At the PET-MAD-S 1.6 (machine-learned potential) level, Ga₅AlSb₃P₃ in No. 8 shows a formation energy of -0.3 eV/atom. According to vdW-DF2, 3R-MoS2 in R3m has a formation energy of -1.0 eV/atom. Experiment gives MoS2 (P63/mmc) a formation enthalpy of -275 kJ/mol, or -0.95 eV/atom (298 K). At the PET-OMat-S (machine-learned potential) level, substitutional P on the Se site in Mg₄SeTe₃ in No. 115 (sublattice concentration 1/4) shows a substitution energy of 2.0 eV. According to DFT (PBEsol), a sheet of Hf₄SeS₃Te₄ (remark: doubtful) has a work function of 4.8 eV. At the DFT (PBE) level, the (110) SiO₂ surface in No. 82 (d_slab = 6.3 Å) shows an electron affinity of 4.7 eV. When SiO2 (phase not stated) is measured, the electron affinity is 0.9 eV. At the PBE+D3(BJ) level, ZrPtP2F2 in Pm shows a formation energy of -1.6 eV/atom. At the r2SCAN+D3(BJ)-ATM level, the (100) h-TiAl₂ surface (d_slab = 9.8 Å) shows a surface energy of 2.1 J/m2. According to DFT (PBE), CuAu-ordered AlGaAs₂ in No. 115 has a volume of 24 Å³/atom. According to B3LYP, NaO in No. 157 has a computed widest gap near the Fermi level of 4.205 eV and a computed gap between filled and empty levels of 4.205 eV. At the DFT (PBE) level, the (11-20) Pb₄GeSeTe₄ surface in No. 160 (d_slab = 4.4 Å) shows an electron affinity of 3.7 eV. At the DFT (r2SCAN) level, a neutral missing Si atom (site 2 of 5) in CSi₇ in No. 38 (supercell size: 32 atoms, chemical potential limit: C-rich) shows a formation energy of 2.1 eV. According to DFT (PBEsol), a neutral native Al interstitial in Al₃P₂As in No. 1 (24-atom cell, μ_i = μ_i(pure element)) (remark: doubtful: it includes the strain energy of another functional's geometry) has a formation energy of 3.3 eV.